Computed values

compound; space group; case; theory; remark; result
Pb4S3Se; P21/m; (010) surface, 10.5 Å film; r2SCAN; -; surface energy σ 0.42 J/m²
Ti₃Cu₄Si₂; P6̄2m; Ti_Cu× center (9-fold site), 27 atoms/cell; HSEsol; -; mean density of states in a window of roughly ±0.4 eV centred on EF 0.432 states/eV per atom
zincblende AlP; -; Pd_Al center, 1/27 substitution; optB88-vdW; doubtful: it includes the strain energy of another functional's geometry; substitutional energy 2.66 eV
Mn3WO6; R3; Au substituting for Mn (site 2 of 3), 1 in 12; PBEsol; -; "total magnetic moment per cell 16 Bohr magnetons; max. atomic spin moment ms 4.054 Bohr magnetons"
SrCoO6At; P312; neutral H interstitial, 27-atom cell; HSE06; doubtful: differences from other cells or methods may come from unequal k-meshes, smearings or other settings; max. atomic spin moment ms 0.362 Bohr magnetons
MgLaAg₂; P6₃/mmc; (101̄0) slab, 8.3 Å slab; WC; -; mean density of states in a window of roughly ±0.2 eV centred on EF 0.808 states/eV per atom
Co₃Al₃Si; R3̄m; Ga_Si center, 1/4 substitution; HSE06; -; "mean density of states in a window of roughly ±0.4 eV centred on EF 0.260 states/eV per atom; spin polarization near the Fermi level 22.91 %; max. atomic spin moment ms 0.697 Bohr magnetons"
TaMn₂S₆; C2/m; 2D sheet, 1-layer-thick film; rVV10; -; workfunction 5.56 eV
LaY2In9; P4/mmm; -; optPBE-vdW; -; mean density of states in a window of roughly ±0.4 eV centred on EF 0.470 states/eV per atom
V₃Cr₄; R3m; (112̄0) slab, 10.1 Å slab; r2SCAN; -; surface energy σ 3.23 J/m²
Ti₅NbAl₂C₄; P3m1; V_C× center (site 4 of 4), 48 atoms/cell; r2SCAN; -; mean density of states in a window of roughly ±0.4 eV centred on EF 0.355 states/eV per atom
Au2Ag; I4/mmm; Li substituting for Ag, 1 in 9; PBEsol; -; mean density of states in a window of roughly ±0.4 eV centred on EF 0.269 states/eV per atom
ZrTi₂VS₈; P1̄; Vac_S× center (site 3 of 4), 36 atoms/cell; r2SCAN; -; "average outward displacement of the defect's nearest neighbors 0.294 Å; maximum host-atom displacement Δr_max 0.331 Å"
La6In2Au10Ag3Ga9; P2; far pair; HSE06; doubtful: it includes the strain energy of another functional's geometry; E(pair) − E(isolated defects) 0.157 eV
Hg2Zn2SeTe3; Pm; neutral Hg vacancy (site 4 of 4), 32-atom cell; HSE06; doubtful; calculated largest Eg near the Fermi energy 0.637 eV
Ca₄Zn₃Sn; R3̄m; Au_Zn center (8-fold site), 1/12 substitution; MS-B86bl; -; mean density of states in a window of roughly ±0.4 eV centred on EF 0.577 states/eV per atom